Simulation summary

Within r2SCAN+rVV10, a gain peak (mostly the O-H stretch of weakly hydrogen-bonded OH bonded to Si; the lower in wavenumber of 2 such) in the infrared difference spectrum (after less before, reacting groups only, field normal to the surface, 20 cm-1 line width) of the step In-O-H* + HfCl4 → In-O-HfCl3* + HCl (earlier: InMe3 binds at O-H and loses Me as CH4, then H2O replaces the grafted group's Me with OH, releasing CH4 (twice)) on (101)-oriented alpha-cristobalite SiO₂ with 4.9 Q3 Si-OH surface sites per nm² (A_cell = 1.6 nm²) (remark: not checked against measurements; the product may have lower forms) is found to have a gain in integrated IR intensity per cell, taken as that of one line of matching height of 84 km/mol.

Within r2SCAN+rVV10, a gain peak (mostly the O-H stretch of weakly hydrogen-bonded OH bonded to Mo and Si; the higher in wavenumber of 2 such) in the infrared difference spectrum (after less before, reacting groups only, field normal to the surface, 20 cm-1 line width) of the step O-H* + MoO2Cl2 → O-MoO2Cl* + HCl on OH/4H-SiC(0001) (1 ML, Si on-top sites) (A_cell = 1.0 nm²) (remark: not checked against measurements; an idealized termination; the product may have lower forms) is found to have a gain in integrated IR intensity per cell, taken as that of one line of matching height of 10 km/mol.

A gain peak (mostly the wag of CH2 bonded to Al and C) in the infrared difference spectrum (after less before, reacting groups only, field normal to the surface, 20 cm-1 line width) of the step O-H* + AlEt3 → O-AlEt2* + C2H6 on hydroxylated monoclinic HfO2(-111), with 2.3 terminal OH and 2.3 bridging OH per nm² (1.3 nm² cell) was studied in r2SCAN+rVV10 (remark: not checked against measurements; the product may have lower forms), where its gain in integrated IR intensity per cell, taken as that of one line of matching height equals 4.0 km/mol.

Within r2SCAN+rVV10, a gain peak (mostly the bend of NH bonded to Ga and Si) in the infrared difference spectrum (after less before, reacting groups only, field normal to the surface, 20 cm-1 line width) of the step N-H* + SiMe3(NMe2) → N-SiMe3* + HNMe2 on (101̄0) face of GaN whose topmost Ga atoms each carry one NH₂ and whose topmost N atoms each carry one H (A_cell = 1.0 nm²) (remark: not checked against measurements; the product may have lower forms) is found to have a gain in integrated IR intensity per cell, taken as that of one line of matching height of 33 km/mol.

A gain peak (mostly the antisymmetric deformation of CH3 bonded to Si) in the infrared difference spectrum (after less before, reacting groups only, field normal to the surface, 20 cm-1 line width) of the step SiMe3(NMe2) → SiMe3* + NMe2* on pristine (0001) face of beta-Si₃N₄ (A_cell = 1.5 nm²) was studied in r2SCAN+rVV10 (remark: not checked against measurements; the product may have lower forms), where its gain in integrated IR intensity per cell, taken as that of one line of matching height equals 3.7 km/mol.

A gain peak (mostly the antisymmetric deformation of CH3 bonded to C; the higher in wavenumber of 2 such) in the infrared difference spectrum (after less before, reacting groups only, field normal to the surface, 20 cm-1 line width) of the step Si-H* + Hf(NEt2)4 → Si-Hf(NEt2)3* + HNEt2 on Si(100)-(2×1)-H phase with all dimers doubly occupied as H–Si–Si–H (A_cell = 1.2 nm²) was studied in r2SCAN+rVV10 (remark: not checked against measurements; the product may have lower forms), where its gain in integrated IR intensity per cell, taken as that of one line of matching height equals 9.1 km/mol.